Computed values

Mg5Be7As8 [P-42m, no. 111]; r2SCAN+rVV10; ρ_calc: 3.51 g/cc; energy above the convex hull of competing phases: 101 meV atom⁻¹; cohesive energy: 3.43 eV/atom
LaAg3Sb2 [P-3m1]; r2SCAN+rVV10; ρ_calc: 8.32 g/cc; energy above the convex hull of competing phases: 72 meV atom⁻¹; cohesive energy: 3.72 eV/atom
MgMn3Ni4Sb4 [P-43m, no. 215]; r2SCAN; ρ_calc: 7.27 g/cc; energy above the convex hull of competing phases: 10 meV atom⁻¹; cohesive energy: 3.73 eV/atom; total density of states (TDOS) at EF: 0.37 per eV per atom
AgSnBr3 [R3c]; r2SCAN+rVV10; ρ_calc: 4.98 g/cc; energy above the convex hull of competing phases: 39 meV atom⁻¹; cohesive energy: 2.85 eV/atom
BaNi2Cl6 [P-31m, no. 162]; r2SCAN+U; ρ_calc: 3.35 g/cc; energy above the convex hull of competing phases: 56 meV atom⁻¹
CrMn2Pd [Pmma, no. 51]; r2SCAN; ρ_calc: 7.66 g/cc; energy above the convex hull of competing phases: 46 meV atom⁻¹; cohesive energy: 3.74 eV/atom; total density of states (TDOS) at EF: 0.36 per eV per atom
TiW3Si2 [P3212, no. 153]; r2SCAN; ρ_calc: 12.49 g/cc; energy above the convex hull of competing phases: 32 meV atom⁻¹; cohesive energy: 6.66 eV/atom; total density of states (TDOS) at EF: 0.60 per eV per atom
Cu9Co8Se16 [I-42m, no. 121]; r2SCAN; ρ_calc: 5.75 g/cc; energy above the convex hull of competing phases: 75 meV atom⁻¹; cohesive energy: 3.66 eV/atom; total density of states (TDOS) at EF: 0.28 per eV per atom
Zr2TiO6 [P-31m, no. 162]; r2SCAN; ρ_calc: 5.14 g/cc; energy above the convex hull of competing phases: 241 meV atom⁻¹; cohesive energy: 7.04 eV/atom
Ta4Ge [I4/mmm, no. 139]; r2SCAN; ρ_calc: 14.94 g/cc; energy above the convex hull of competing phases: 172 meV atom⁻¹; cohesive energy: 7.23 eV/atom; total density of states (TDOS) at EF: 0.75 per eV per atom
Mg3Sc2Si3O12 [Ia-3d]; r2SCAN; ρ_calc: 3.51 g/cc; energy above the convex hull of competing phases: 90 meV atom⁻¹; cohesive energy: 6.25 eV/atom
Ag2HfSiO5 [P21/c]; r2SCAN; ρ_calc: 7.05 g/cc; energy above the convex hull of competing phases: 97 meV atom⁻¹; cohesive energy: 5.69 eV/atom
Sc4Ni2In3Si [Pm, no. 6]; r2SCAN; ρ_calc: 5.88 g/cc; energy above the convex hull of competing phases: 100 meV atom⁻¹; cohesive energy: 4.30 eV/atom; total density of states (TDOS) at EF: 0.53 per eV per atom
ordered In0.6Ga0.4Sb [C2, no. 5]; r2SCAN+rVV10; ρ_calc: 5.67 g/cc; energy above the convex hull of competing phases: 7 meV atom⁻¹; cohesive energy: 2.99 eV/atom
Ag(BF4)F [P4/n]; r2SCAN; ρ_calc: 4.02 g/cc; energy above the convex hull of competing phases: -36 meV atom⁻¹; cohesive energy: 4.21 eV/atom
VMoC [R-3m, no. 166]; r2SCAN; ρ_calc: 7.55 g/cc; energy above the convex hull of competing phases: 183 meV atom⁻¹; cohesive energy: 6.22 eV/atom; total density of states (TDOS) at EF: 0.75 per eV per atom
ordered Hf0.8Zr0.2C [I4/m, no. 87]; r2SCAN; ρ_calc: 11.40 g/cc; energy above the convex hull of competing phases: 3 meV atom⁻¹; cohesive energy: 7.99 eV/atom; total density of states (TDOS) at EF: 0.12 per eV per atom
Mg2Sc2Se5 [C2/m, no. 12]; r2SCAN+rVV10; ρ_calc: 4.37 g/cc; energy above the convex hull of competing phases: 7 meV atom⁻¹; cohesive energy: 4.59 eV/atom
Y2Cu2O5 [Pbam, no. 55]; r2SCAN+U; ρ_calc: 6.35 g/cc; energy above the convex hull of competing phases: 132 meV atom⁻¹
MnPdBe [P4/mmm]; r2SCAN; ρ_calc: 7.62 g/cc; energy above the convex hull of competing phases: 73 meV atom⁻¹; cohesive energy: 4.09 eV/atom; total density of states (TDOS) at EF: 0.36 per eV per atom
Th2Co2In [P4/mbm, no. 127]; r2SCAN; ρ_calc: 11.15 g/cc; energy above the convex hull of competing phases: 42 meV atom⁻¹; cohesive energy: 4.99 eV/atom; total density of states (TDOS) at EF: 0.78 per eV per atom
Heusler Co2ZrSn; PBEsol; ρ_calc: 9.12 g/cc; energy above the convex hull of competing phases: 11 meV atom⁻¹; total density of states (TDOS) at EF: 0.23 per eV per atom; vs measured: density = 8.99 g/cm³ (AlCu2Mn type, X-ray density)
Ba2Mn3CuGe4 [P4/nmm, no. 129]; r2SCAN; ρ_calc: 6.13 g/cc; energy above the convex hull of competing phases: 11 meV atom⁻¹; cohesive energy: 3.77 eV/atom; total density of states (TDOS) at EF: 0.26 per eV per atom
ruthenium sesquisilicide [P21/c, no. 14]; r2SCAN; ρ_calc: 6.94 g/cc; cohesive energy: 5.93 eV/atom; vs measured: Ru2Si3 (orthorhombic Ru2Ge3 type, Pbcn): density = 6.96 g/cm³ (X-ray density)
Pt4CuSb3 [R-3m, no. 166]; r2SCAN+rVV10; ρ_calc: 13.37 g/cc; energy above the convex hull of competing phases: 20 meV atom⁻¹; cohesive energy: 4.98 eV/atom; total density of states (TDOS) at EF: 0.43 per eV per atom
BiCuVO6 [P21/m, no. 11]; r2SCAN+rVV10; ρ_calc: 5.25 g/cc; energy above the convex hull of competing phases: 229 meV atom⁻¹; cohesive energy: 4.60 eV/atom; total density of states (TDOS) at EF: 0.15 per eV per atom
Nb2MnAl5 [P-4m2]; r2SCAN; ρ_calc: 4.92 g/cc; energy above the convex hull of competing phases: 38 meV atom⁻¹; cohesive energy: 4.64 eV/atom; total density of states (TDOS) at EF: 0.31 per eV per atom
HgMnF4 [I41md]; r2SCAN; ρ_calc: 6.26 g/cc; energy above the convex hull of competing phases: 123 meV atom⁻¹; cohesive energy: 3.43 eV/atom
Co3Pd3GeSi2 [P-62m, no. 189]; r2SCAN; ρ_calc: 8.85 g/cc; energy above the convex hull of competing phases: 137 meV atom⁻¹; cohesive energy: 4.73 eV/atom; total density of states (TDOS) at EF: 0.47 per eV per atom
La7B [P63/mmc, no. 194]; r2SCAN; ρ_calc: 5.72 g/cc; cohesive energy: 4.16 eV/atom; total density of states (TDOS) at EF: 1.00 per eV per atom
Mn(NH2)2 [P42/nmc]; r2SCAN+U+rVV10; ρ_calc: 2.34 g/cc; energy above the convex hull of competing phases: -21 meV atom⁻¹
Cs2ErInBr6 [Fm-3m, no. 225]; r2SCAN+rVV10; ρ_calc: 4.31 g/cc; energy above the convex hull of competing phases: 43 meV atom⁻¹